Computed values

When La₂Al₃SiH₂ [P1, No. 1] (element: H) is calculated with r2SCAN meta-GGA, the avg. E_bind of H in the lattice is 0.28 eV atom⁻¹, the ΔV/V_0 on H insertion (V_0 = volume of the H-free host) is 0.2 %, the energy above the convex hull of competing phases for the host emptied of all hydrogen is 5 meV/atom, the unsigned volumetric swelling due to its hydrogen content is 0.2 % and the average H binding energy is 0.28 eV.

When CaNiGeH [P4/nmm, No. 129] is calculated with r2SCAN meta-GGA, the avg. E_bind of H in the lattice is 0.59 eV atom⁻¹, the ΔV/V_0 on H insertion (V_0 = volume of the H-free host) is 7.1 %, the energy above the convex hull of competing phases for the host emptied of all hydrogen is 21 meV/atom, the energy above hull after full H removal is 21 meV/atom and the average H binding energy is 0.59 eV.

When Na₂AuH₃ [R3̄m, No. 166] (element: H) is calculated with DFT (PBE), the avg. E_bind of H in the lattice is 0.27 eV atom⁻¹, the ΔV/V_0 on H insertion (V_0 = volume of the H-free host) is -5.9 %, the energy above the convex hull of competing phases for the host emptied of all hydrogen is 177 meV/atom and the energy above hull after full H removal is 177 meV/atom.

We ran r2SCAN meta-GGA on MgNi₃H [Pm3̄m, No. 221] (element: H) and found that its avg. E_bind of H in the lattice is 0.43 eV atom⁻¹, its ΔV/V_0 on H insertion (V_0 = volume of the H-free host) is 3.6 %, its energy above the convex hull of competing phases for the host emptied of all hydrogen is 98 meV/atom, its unsigned volumetric swelling due to its hydrogen content is 3.6 % and its average H binding energy is 0.43 eV.

We ran r2SCAN meta-GGA on LaGa2H [P3m1] (element: H) and found that its avg. E_bind of H in the lattice is 0.34 eV atom⁻¹, its ΔV/V_0 on H insertion (V_0 = volume of the H-free host) is 0.1 %, its energy above the convex hull of competing phases for the host emptied of all hydrogen is -73 meV/atom, its unsigned volumetric swelling due to its hydrogen content is 0.1 % and its average H binding energy is 0.34 eV.

When Ti₃SbH₃ [Pm3̄n, No. 223] (element: H) is calculated with r2SCAN meta-GGA, the avg. E_bind of H in the lattice is 0.69 eV atom⁻¹, the ΔV/V_0 on H insertion (V_0 = volume of the H-free host) is 7.3 %, the energy above the convex hull of competing phases for the host emptied of all hydrogen is -35 meV/atom, the unsigned volumetric swelling due to its hydrogen content is 7.3 % and the average H binding energy is 0.69 eV.